Calculated properties

Mn₂FeO₅ (Cmcm); r²SCAN+U; ρλ figure of merit along the worst transport axis 737 ×10⁻¹⁶ Ω m²; spin polarization of the current 100 %